CsAgAu2Se2 (C2/c, #15) by DFT-HSE06 => relative energy taking the C2/m atomic ordering with 67% unlike-species pairs as zero 2.323 meV per atom